HSE06 hybrid DFT run on trigonal WMo₂S₅Te (space group #156), neutral tungsten on the sulfur site (WS) (site 1 of 5), 63-atom supercell, referenced to the pure elements (remark: doubtful: it includes the strain energy of another functional's geometry) finished: defect formation energy = 6.44 eV
DFT (PBEsol) run on trigonal strontium iron chromium oxide (SrFeCr₂O₈) (space group #164), neutral strontium interstitial (Srᵢ), 36-atom supercell, referenced to the pure elements finished: defect formation energy = -4.73 eV
rVV10 run on In2Ga2SSe3 (space group P3m1), neutral S interstitial, 48-atom cell, from the pure elements finished: defect formation energy = 1.04 eV
r2SCAN meta-GGA run on triclinic Si₃Ge₂Sn (space group #1), neutral silicon vacancy (VSi) (site 4 of 6), 48-atom supercell, referenced to the pure elements (remark: doubtful: a label or description may not fit the structure that was computed) finished: defect formation energy = 1.59 eV